Computed values

Compound & Symmetry & Case & Functional & Remark & Result \\
\hline
wurtzite GaN with Yb on 33.3% of the cation sites & - & stress-free, one quasi-random Ga32Yb16N48 cell, uniform polarization reversal through the layered hexagonal structure & DFT (r2SCAN) & the same calculation in r2SCAN+rVV10 missed its lab check; real films switch at far lower fields & intrinsic coercive field from the path's steepest slope (forward) 22.4 MV/cm; intrinsic coercive field from the path's steepest slope (backward) 22.4 MV/cm \\
c-silicon & - & substitutional scandium atom, charge -1 & DFT (r2SCAN) & its structure depends on the supercell's size & distance from Sc to Si (the 4 nearest Si) 2.60 Å; stretching force constant between Sc and Si (the 4 nearest Si) 7.5 eV/Å² \\
splitting of chemisorbed CH$_3$N into adsorbed CH$_2$N and a hydrogen adatom on Si-terminated Mo$_5$Si$_3$(110) & - & - & r²SCAN+rVV10//rev-vdW-DF2 & the same calculation in rev-vdW-DF2 missed its lab check & activation barrier from the adsorbed reactant 1.09 eV \\
non-crystalline HfO$_2$ with 6.7 surface OH groups per square nanometer & - & inhibitor layer of pyrrole (bound by pyrrole + OH* → C4H4N* + H2O), 1.19 nm² cell & ωB97M-V//r²SCAN+rVV10 & r2SCAN+rVV10 missed its lab check on layers' densities and losses; one patch of a glass that a learned potential made; the full layer is unfavourable at 200 °C and 100 Pa & saturation coverage (until sites run out or further molecules gain over 0.5 eV less than the first) 3.3 molecules per nm² \\
Ru self-diffusion along the Σ7 (0001) twist grain boundary in hcp Ru & - & - & DFT (PBEsol) & the same calculation in r2SCAN missed its lab check & formation energy of the Ru vacancy 2.08 eV; formation energy of the Ru self-interstitial 5.04 eV \\
MoO2(C2H5)I adsorbed on Mo(110) & - & - & rev-vdW-DF2 & - & Mo-H bond length within the adsorbate 2.11 Å; C-H bond length within the adsorbate 1.15 Å; Mo-I bond length within the adsorbate 3.02 Å; longest Mo-O bond length within the adsorbate 2.25 Å \\
amorphous oxide with a metal composition of In:Ga:Zn = 1:3:6 & - & O atom (neighbours Ga at 1.90 Å (which has 3 O), Zn at 2.00 Å (4 O), Zn at 2.04 Å (5 O), Zn at 2.04 Å (4 O); 2.76 Å from the defect) at an O vacancy (charge +1; the missing O was bonded to 1 Ga and 3 Zn; nearest metals Ga at 1.6 Å, Zn at 2.0 Å, Zn at 2.0 Å, Zn at 2.6 Å and Zn at 3.5 Å) & LAK on r²SCAN geometries & a learned potential made the glass; this form is never the stable one in HSE06 & net s spin on the atom (in its PAW sphere) 0.005 electrons; net p spin on the atom (in its PAW sphere) 0.050 electrons \\
Ir(111) with a quarter monolayer of O adsorbed at fcc hollows in a (2×2) pattern & - & surface Ir atom (bonded to 9 Ir; 1.3 Å below the surface's top heavy atom; one of 4 alike) & RPBE ΔSCF on r²SCAN+rVV10 geometries & - & core-level Ir 4f7/2 binding energy (from the Fermi level, calibrated to one measured line) 60.10 eV; core-level Ir 4f7/2 binding-energy shift (relative to the substrate's own line) -0.71 eV \\
isolated Ti⁰–Sr⁰ atom pair & - & lowest electronic state found, spin-unrestricted & scalar-relativistic r²SCAN & - & net number of unpaired spins (0.25 Å apart) 0.00; net number of unpaired spins (0.3 Å apart) 4; net number of unpaired spins (0.35 Å apart) 2; net number of unpaired spins (0.4 Å apart) 2; net number of unpaired spins (0.45 Å apart) 2; net number of unpaired spins (0.5 Å apart) 2 \\
interstitial B at the Σ5(210)[001] STGB in CsCl-type NiAl & - & 1.36 solute atoms per nm² & LAK + Landauer transport & the same calculation in r2SCAN missed its lab check on pure metals' clean boundaries; may not be converged & specific resistance added to the clean boundary's 0.004 fΩ m²; specific resistance 0.855 fΩ m²; mean electron reflection probability 46.4 %; Landauer conductance per area 0.5431 ×10¹⁵ S/m² \\
the gas-phase dissociative ionization e⁻ + RuEt(CO) → RuEt + CO⁺ + 2 e⁻ & - & - & PBE0-D3(BJ)//ωB97X-D3(BJ) & not checked against measurements; a species has a lower, rearranged form & thermochemical threshold energy at 0 K 16.43 eV \\
Al$_5$W & P6$_3$22 & 0.2 at.% excess W & RPBE + dilute-defect thermodynamics & the same calculation in r2SCAN missed its lab check on diffusion in compounds & effective activation energy at 300 °C of diffusion by the Al vacancy, formation plus migration (in the basal plane) 1.55 eV; effective activation energy at 300 °C of diffusion by the Al antisite-vacancy pair, formation plus migration (in the basal plane) 10.09 eV; effective activation energy at 300 °C of diffusion by the Al interstitial, formation plus migration (in the basal plane) 4.82 eV \\
gas-phase dissociative ionization e⁻ + iPr → CMe2⁺ + H + 2 e⁻ & - & parent molecule: isopropyl radical & CCSD(T)//ωB97X-D3(BJ) & not checked against measurements & thermochemical threshold energy at 0 K 12.04 eV \\
tetragonal (P42/nmc) HfO2 with La on 6.25% of the cation sites, Sc on 6.25% of the cation sites and compensating vacancies on 3.12% of the O sites & - & stress-free, one quasi-random Hf28La2Sc2O62 cell & DFT (LDA) & not checked against measurements; the tetragonal cell is distorted, and is tetragonal only on average & shortest edge of the pseudocubic cell 5.037 Å; middle edge of the pseudocubic cell 5.046 Å; longest edge of the pseudocubic cell 5.105 Å \\
Be-substituted rocksalt MgO (2 Be_Mg per 16-f.u. cell) & - & one quasi-random cell, (001) film clamped to the lattice of VN, space group P1, pseudocubic axes a ≤ b & DFT (LDA) & the same calculation in PBEsol on the r2SCAN+rVV10 structure missed its lab check & optical permittivity along a 3.10; optical permittivity along b 3.13; optical permittivity along c 3.16 \\
gaseous HfBr & - & name: hafnium monobromide & ωB97M-V//ωB97X-D3(BJ) & spin-contaminated & Hf 5d share of the orbital emptied by vertical ionization 79 %; Hf 6s share of the orbital emptied by vertical ionization 11 %; share of the orbital emptied by vertical ionization that lies outside the free atoms' occupied shells 10 %; root-mean-square radius of the orbital emptied by vertical ionization 1.4 Å \\
amorphous Si2N2O with 1.7 NH2, 3.4 OH and 3.4 NH per nm² & - & reaction O-H* + MoOCl4 → O-MoOCl3* + HCl, 1.18 nm² cell, gas at 10 Pa & transition-state theory on HSE06-D3(BJ)//r²SCAN+rVV10 & r2SCAN+rVV10 missed its lab check on sticking probabilities; its edge-sharing tetrahedra may be unusually reactive; one patch of a glass that a learned potential made; the slab has a lower form & Arrhenius activation energy of the reaction from the adsorbed state (250 °C) 0.40 eV; log10 of the rate constant of the reaction from the adsorbed state in s⁻¹ (250 °C) 7.8; log10 of the reaction probability per collision (250 °C) 0.0 \\
electron-induced dipolar dissociation of gaseous Ru(O)H$_2$ into H⁻ and Ru(O)H⁺ & - & - & B2GP-PLYP-D3(BJ)//ωB97X-D3(BJ) & not checked against measurements; a ground state's spin is unsure & thermochemical threshold energy at 0 K 11.22 eV \\
beta-Si3N4 & P63/m & vacancy of N next to interstitial H, charge -3, spin 1/2, on the N site with 3 Si at a mean 1.74 Å, about Cs symmetry, nucleus: H with 1 Si at 1.57 Å, part of the defect, 1.57 Å from the atom with the most spin & PBEsol on HSE06 geometries & - & isotropic ¹H hyperfine coupling a -9.14 MHz; axial ¹H hyperfine coupling b (A∥ = a + 2b) 3.07 MHz; net spin on the atom (in its Voronoi cell) 0.017 electrons \\
bare copper(111) & - & reaction [C8H20NSi]* + HfCp(NMe2)3 → NMe2* + [C8H20NSi]Hf(C5H5)(NMe2)2* (HfCp(NMe2)3 = (cyclopentadienyl)tris(dimethylamido)hafnium) at a full inhibitor layer of butyl(dimethylamino)dimethylsilane (bound by SiMe2(nBu)(NMe2) → SiC8H20N* + ½ H2; 1.3 per nm²), 1.48 nm² cell, gas at 10 Pa & transition-state theory on rev-vdW-DF2//r²SCAN+rVV10 & not checked against measurements; a structure isn't fully relaxed; from a constrained structure, not a true saddle; with estimated vibrations & log10 of the rate constant of the reaction from the adsorbed state in s⁻¹ (250 °C) -13.6 \\
gas-phase ligand exchange AlH(CH3)2 + AlH(CH3)2 → AlH2(CH3) + Al(CH3)3 & - & - & collision-limit rate theory on ωB97M-V//ωB97X-D3(BJ) & not checked against measurements; no saddle was found, and the real rate may be far lower; the pair may be trapped as a complex & log10 of an upper bound on the reaction probability per collision (100 °C, high-pressure limit) -0.5; log10 of an upper bound on the reaction probability per collision (200 °C, high-pressure limit) -0.5; log10 of an upper bound on the reaction probability per collision (300 °C, high-pressure limit) -0.5; log10 of an upper bound on the reaction probability per collision (400 °C, high-pressure limit) -0.5 \\
amorphous SiO2 with 4.1 OH per nm² & - & reaction O-H* + HfCpCl3 → O-Hf(C5H5)Cl2* + HCl (HfCpCl3 = trichloro(cyclopentadienyl)hafnium) at a full inhibitor layer of bis(dimethylamino)dimethylsilane (bound by SiMe2(NMe2)2 + H* → SiC4H12N* + C2H7N; 2.1 per nm²), less one molecule per cell,, 1.45 nm² cell, gas at 10 Pa & transition-state theory on ωB97M-V//r²SCAN+rVV10 & not checked against measurements; one patch of a glass that a learned potential made; the reference layer relaxed to a lower form; the slab has a lower form; with estimated vibrations & log10 of the net rate per site in s⁻¹, ignoring competing reactions (150 °C) 0.7; log10 of the net rate per site in s⁻¹, ignoring competing reactions (250 °C) 0.3; log10 of the net rate per site in s⁻¹, ignoring competing reactions (350 °C) 0.1 \\
cyclo[CH$_2$CH$_2$CH$_2$CHCH](ads) → cyclo[CH$_2$CH$_2$CHCHCH](ads) + H(ads) over Si-terminated NiSi$_2$ (111) & - & - & optB88-vdW//rev-vdW-DF2 & the same calculation in rev-vdW-DF2 missed its lab check & activation barrier from the adsorbed reactant 1.06 eV; energy of the transition state relative to the gas-phase reactant -0.22 eV \\
reaction cyclo[CH2CH2CHCHCH]* → CpH* + H* on Si-terminated IrSi(011) (axes b < a < c) & - & - & harmonic transition-state theory on rev-vdW-DF2 & this method missed its lab check on barriers & log10 of the forward rate constant in s⁻¹ (200 °C) 2.9; log10 of the forward rate constant in s⁻¹ (300 °C) 4.7; log10 of the forward rate constant in s⁻¹ (400 °C) 6.0; log10 of the backward rate constant in s⁻¹ (300 °C, per site at unit coverages) 4.3 \\
Pd$_{13}$Tl$_9$ & P-3m1 & r2SCAN structure & HSE06 + Boltzmann transport with a constant mean free path & the same calculation in r2SCAN missed its lab check; a component's sign depends on the scattering that is assumed & ordinary weak-field Hall coefficient at 295 K (negative if electron-like) (field along a) -5.45 ×10⁻¹⁰ m³/C; ordinary weak-field Hall coefficient at 295 K (negative if electron-like) (field along c) 1.07 ×10⁻¹⁰ m³/C; ordinary weak-field Hall coefficient at 295 K (negative if electron-like) (averaged over directions) -3.28 ×10⁻¹⁰ m³/C \\
an adlayer of CH3C on Ni/Si-terminated NiSi(111) & - & 1.16 nm² cell & rev-vdW-DF2 & not checked against measurements; the surface itself rearranges; at best metastable in rev-vdW-DF2; a forced packing, past saturation & mean formation energy per adsorbate (11.2 per nm², against CH4(g) and H2(g)) 2.72 eV \\
Al(iPr-amd)(C$_2$H$_5$)$_2$ on the Al/Co-terminated CoAl(110) surface & - & iPr-amd: N,N'-diisopropylacetamidinate & r²SCAN+rVV10//rev-vdW-DF2 & the same calculation in rev-vdW-DF2 missed its lab check on binding energies; some starts fell apart, so it may be short-lived; the slab's lower magnetic state isn't used & harmonic free energy of adsorption at 10 Pa (200 °C) -0.01 eV; harmonic free energy of adsorption at 10 Pa (300 °C) 0.34 eV; harmonic free energy of adsorption at 10 Pa (400 °C) 0.69 eV \\
a-InZnO (In:Zn = 5:1) & - & O atom (bonded to 3 In and 1 Zn at 1.96 to 2.42 Å), defect-free, quenched sample 1 & HSE06 on r²SCAN geometries & such values missed their lab check; a learned potential made the glass & quadrupole coupling C_Q of ¹⁷O 3.24 MHz \\
non-crystalline Al$_2$O$_3$ with 7.2 surface OH groups per square nanometer & - & H2 adsorbed on a full inhibitor layer of iodoethane (bound by EtI + H* → C2H5* + HI; 4.5 per nm²), 1.11 nm² cell, gas at 10 Pa & transition-state theory on ωB97M-V//r²SCAN+rVV10 & r2SCAN+rVV10 missed its lab check on layers' densities and losses; one patch of a glass that a learned potential made; the slab has a lower form & log10 of the equilibrium fractional coverage by the intact molecule, ignoring reactions (250 °C) -7.4 \\
L12 ZrIr$_3$ & - & r2SCAN structure & HSE06 + Boltzmann transport with a constant mean free path & not checked against measurements & transverse orbital magnetoresistance Δρ/ρ (averaged over three axes, with field times mean free path at 100 T nm) 0.47 %; transverse orbital magnetoresistance Δρ/ρ (averaged over three axes, with field times mean free path at 1000 T nm) 20 %; longitudinal orbital magnetoresistance Δρ/ρ (averaged over three axes, with field times mean free path at 100 T nm) 0.21 %; longitudinal orbital magnetoresistance Δρ/ρ (averaged over three axes, with field times mean free path at 1000 T nm) 5.1 % \\
aqueous cleavage of the Hf-O bond of HfF3-OSi(OH)3 (a cluster model of a silicate of Hf) by acid hydrolysis with H3O⁺ & - & 3 further explicit waters, etchant at 1 mol/L, hydrolysis & ωB97M-V/C-PCM//B3LYP-D4 & this method missed its lab check; the metal has fewer neighbors than in many solids, so may react far more easily than its film; the metal may hold too few waters; ωB97M-V's barriers on metals are below measured ones; forms with a further bridge, which can be much lower, were left out & Gibbs energy barrier at 25 °C (largest rise from the reactants or any minimum reached first) 31.1 kJ/mol; log10 of the Eyring rate per bond in s⁻¹ (25 °C, 1 mol/L of etchant) 7.4 \\
gas-phase dissociation Ge(OMe)4⁺ → Ge(OMe)3⁺ + OCH3 & - & - & ωB97M-V//ωB97X-D3(BJ) & not checked against measurements & dissociation energy at 0 K 1.39 eV \\